First-principles data

When the (101) surface of CeCoSb2 in P4/nmm (7.8 Å film) is calculated with DFT-PBEsol, the film thickness (nucleus to nucleus) is 7.325 angstrom.